DFT results

With DFT-r2SCAN, we obtain for Co4NiPtGa6 [I4/mmm] (at 5 GPa) a density of states within about 0.4 eV of the Fermi energy of 0.364 states/eV per atom.
With HISS, we obtain for Ir2 Mn1 Ru1 V2 [No. 107] a density of states within about 0.4 eV of the Fermi energy of 0.318 states/eV per atom, a spin polarization near the Fermi level of 93.14 % and a largest single-site spin moment (m_max) of 4.320 Bohr magnetons.
Calculations on Ba2 Ca1 Ga1 O1 [No. 123] with r2SCAN+D4 yield a density of states within about 0.4 eV of the Fermi energy of 0.466 states/eV per atom.
With TM, we obtain for Cs1 N1 Sb1 [No. 12] a density of states within about 0.4 eV of the Fermi energy of 0.601 states/eV per atom.
With DFT-r2SCAN, we obtain for Au3 Ta2 [No. 69] a density of states within about 0.4 eV of the Fermi energy of 0.609 states/eV per atom and a highest zone-center phonon frequency of the computed cell of 163.7 cm-1.
With HSEsol, we obtain for Sn2 Ta1 V1 [No. 44] a density of states within about 0.4 eV of the Fermi energy of 0.440 states/eV per atom and an energy relative to the composition-weighted average of VSn and TaSn in their P6/mmm forms of 22.08 meV atom⁻¹.
Calculations on La5 Rh2 Sc1 Zn4 [No. 107] with DFT-r2SCAN yield a density of states within about 0.4 eV of the Fermi energy of 0.812 states/eV per atom and a highest zone-center phonon frequency of the computed cell of 179.2 cm-1.
With DFT-HSE06, we obtain for Al4 Ni1 Zn1 [No. 141] a density of states within about 0.4 eV of the Fermi energy of 0.256 states/eV per atom.
With HISS, we obtain for Co4 Ni1 Pd1 Y6 [No. 139] (uniaxial strain ∥ [100]: -1.2%) a density of states within about 0.4 eV of the Fermi energy of 0.435 states/eV per atom, a spin polarization near the Fermi level of 17.17 %, a largest single-site spin moment (m_max) of 1.616 Bohr magnetons, an E_strain of 1.057 meV atom⁻¹ and a uniaxial stress (+ tensile, − compressive) of -1.501 GPa.
Calculations on ordered SrMo2Si0.5Ge1.5C [No. 107] with r2SCAN+SOC yield a density of states within about 0.4 eV of the Fermi energy of 0.441 states/eV per atom and an energy relative to the composition-weighted average of SrMo2Si2C and SrMo2Ge2C in their P4/mmm forms of -1.018 meV atom⁻¹.
Calculations on Cu5Ag [P2/m] with optB86b-vdW yield a density of states within about 0.4 eV of the Fermi energy of 0.304 states/eV per atom.
Calculations on Fe6IrRh2Au3 [C2/m] with optB86b-vdW yield a density of states within about 0.4 eV of the Fermi energy of 0.851 states/eV per atom, a spin polarization near the Fermi level of -35.97 % and a largest single-site spin moment (m_max) of 2.910 Bohr magnetons.
Calculations on Ba3Mg4O7 [Immm] with DFT-r2SCAN yield a density of states within about 0.4 eV of the Fermi energy of 0.086 states/eV per atom.
With DFT-r2SCAN, we obtain for LaYSc2Au4Ga4 [C2/m] a density of states within about 0.4 eV of the Fermi energy of 0.433 states/eV per atom.
Calculations on Ag1 Cu1 In1 [No. 9] with BLYP yield a density of states within about 0.4 eV of the Fermi energy of 0.240 states/eV per atom.
With r2SCAN+SOC, we obtain for ordered Nb4Al0.5Ga0.5Ge [No. 89] a density of states within about 0.4 eV of the Fermi energy of 0.671 states/eV per atom.